Compound  Symmetry  System  Functional  Result
BaBO₂(OH)  P2₁/c, monoclinic  gap: HSE06, wavelength: 589, thickness: 500  r²SCAN  computed Kane parameter E_p for the transition across the lowest direct bandgap 0.00 eV
Na₂LiAs  P6₃/mmc, hexagonal  -  r²SCAN  computed Kane parameter E_p for the transition across the lowest direct bandgap 3.73 eV; computed optical absorption edge minus bandgap 0.09 eV
SrAs  P6̄2m, hexagonal  -  r2SCAN+rVV10  computed Kane parameter E_p for the transition across the lowest direct bandgap 0.25 eV; computed optical absorption edge minus bandgap 1.27 eV
Hg₈Sb₃O₄F₁₅  P1̄, triclinic  -  r²SCAN  computed Kane parameter E_p for the transition across the lowest direct bandgap 0.00 eV
UOCl4  I4/m  -  r2SCAN+D4  computed Kane parameter E_p for the transition across the lowest direct bandgap 0.00 eV
SiC  R-3m  -  r2SCAN+rVV10  computed Kane parameter E_p for the transition across the lowest direct bandgap 4.69 eV
K₂PdC₂  Immm, orthorhombic  gap: HSE06, wavelength: 589, thickness: 500  r²SCAN  computed Kane parameter E_p for the transition across the lowest direct bandgap 2.05 eV
TiNbSbO6  C2  -  r²SCAN  computed Kane parameter E_p for the transition across the lowest direct bandgap 0.47 eV
ZnIn₂Te₄  I4̄, tetragonal  -  r2SCAN+rVV10  computed Kane parameter E_p for the transition across the lowest direct bandgap 6.65 eV
Rb₂MgCdSb₂  P6̄m2, hexagonal  -  r2SCAN+rVV10  computed Kane parameter E_p for the transition across the lowest direct bandgap 10.53 eV
BiSCl  P3m1  -  r2SCAN+rVV10  computed Kane parameter E_p for the transition across the lowest direct bandgap 0.38 eV; computed optical absorption edge minus bandgap 0.13 eV
Ba₃CuZnSb₃  P6̄, hexagonal  -  r²SCAN  computed Kane parameter E_p for the transition across the lowest direct bandgap 0.00 eV
Ga₄SeS₃  P3m1, trigonal  -  r2SCAN+rVV10  computed Kane parameter E_p for the transition across the lowest direct bandgap 2.04 eV
SnSbBr  P3m1, trigonal  -  r2SCAN+rVV10  computed Kane parameter E_p for the transition across the lowest direct bandgap 1.90 eV; computed optical absorption edge minus bandgap 0.20 eV
KCuZrS3  Cmcm  -  r²SCAN  computed Kane parameter E_p for the transition across the lowest direct bandgap 0.14 eV
Rb2Te2  P-62m  gap: HSE06, wavelength: 500, thickness: 500  r2SCAN+rVV10  computed Kane parameter E_p for the transition across the lowest direct bandgap 0.05 eV
chalcopyrite ZnGeP₂  I4̄2d, tetragonal  -  r²SCAN  computed Kane parameter E_p for the transition across the lowest direct bandgap 0.00 eV; computed optical absorption edge minus bandgap 0.54 eV
CuCdSbSe₄  I4̄, tetragonal  -  r2SCAN+rVV10  computed Kane parameter E_p for the transition across the lowest direct bandgap 3.06 eV
MgGa2Se4  P-3m1  -  r2SCAN+rVV10  computed Kane parameter E_p for the transition across the lowest direct bandgap 0.79 eV
K₄ZnAs₂  R3̄m, rhombohedral  -  r2SCAN+rVV10  computed Kane parameter E_p for the transition across the lowest direct bandgap 0.00 eV; computed optical absorption edge minus bandgap 0.74 eV
Li₃SrAlTe₄  P4̄3m, cubic  -  r²SCAN  computed Kane parameter E_p for the transition across the lowest direct bandgap 0.00 eV
ZrSnS4  P-3m1  gap: HSE06, wavelength: 589, thickness: 500  r2SCAN+rVV10  computed Kane parameter E_p for the transition across the lowest direct bandgap 0.00 eV
Sn₂TeSe₃  P3̄m1, trigonal  -  r2SCAN+rVV10  computed Kane parameter E_p for the transition across the lowest direct bandgap 0.00 eV; computed optical absorption edge minus bandgap 0.53 eV
Al3AsSe2S  Amm2  -  r2SCAN+rVV10  computed Kane parameter E_p for the transition across the lowest direct bandgap 0.11 eV